{"compound": "Ba3Zr2S7", "space_group": "I4/mmm", "system": "mobile holes (h⁺)", "method": "r2SCAN+SOC", "remark": "The undoped crystal's own electrons and holes change the coefficient by 10 μV/K or more up to 10¹⁸ per cm³ at 600 K and up to 10¹⁹ at 900 K, and the second set's often at heavier doping and lower temperature too. Those values, of which some even have their sign reversed, hang on the gap, and on giving electrons and holes the same relaxation time. r2SCAN usually makes a gap too narrow. HSE06 gives these bands a gap of 1.24 eV", "thermopower S with 1e+18 carriers/cm³ at 600 K [μV K⁻¹]": 676, "thermopower S with 1e+19 carriers/cm³ at 600 K [μV K⁻¹]": 505, "thermopower S with 1e+20 carriers/cm³ at 600 K [μV K⁻¹]": 313, "thermopower S with 1e+21 carriers/cm³ at 600 K [μV K⁻¹]": 156}
{"compound": "TlBS3", "space_group": "P21/c", "system": "300 K", "method": "r2SCAN meta-GGA", "median phonon mean free path for heat conduction [nm]": 1.9, "thermal-conductivity-weighted median phonon group velocity [km/s]": 1.6, "median relaxation time τ of the heat carriers [ps]": 1.3}
{"compound": "Ba3MnRu2O9", "space_group": "P-3m1", "method": "r2SCAN+U", "highest phonon frequency ω_max [cm^-1]": 713, "highest LO phonon frequency at Γ [cm^-1]": 705, "phonon band centre [cm^-1]": 295, "Debye temperature from the first moment of the phonon density of states [K]": 565, "largest phonon band gap [cm^-1]": 44, "zero-point energy [meV atom⁻¹]": 54.8}
{"compound": "BaSr2TeO6", "space_group": "R-3", "method": "r2SCAN meta-GGA", "remark": "has imaginary modes", "phonon ω_min (imaginary modes negative) [cm^-1]": -19, "highest phonon frequency ω_max [cm^-1]": 697}
{"compound": "Zr3Rh", "space_group": "Cmcm", "method": "r2SCAN meta-GGA", "resistivity ρa at T = 300 K [uOhm cm]": 59, "electrical resistivity along the b axis at 300 K [uOhm cm]": 120, "resistivity parallel to c at 300 K [uOhm cm]": 93, "experimental value": "Zr3Rh (amorphous): resistivity 220 μΩ cm"}
{"compound": "α-Zn3(PO4)2", "space_group": "C2/c", "method": "r2SCAN meta-GGA", "Δa/a (%) per 1% ΔV/V": 0.17, "percent change in lattice parameter b per 1% change in volume": -0.08, "percent c-axis strain at 1% volumetric strain": 0.84}
{"compound": "SO3", "space_group": "P21/c", "method": "r2SCAN+rVV10", "highest phonon frequency ω_max [cm^-1]": 1532, "highest LO phonon frequency at Γ [cm^-1]": 1532, "phonon band centre [cm^-1]": 551, "Debye temperature from the first moment of the phonon density of states [K]": 1058, "largest phonon band gap [cm^-1]": 355, "zero-point energy [meV atom⁻¹]": 102.6}
{"compound": "BiCuZrS4", "space_group": "Imma", "method": "HSE06+SOC", "intrinsic carrier density at 600 K [cm^-3]": 8.7e+15, "intrinsic carrier density at 900 K [cm^-3]": 3.4e+17}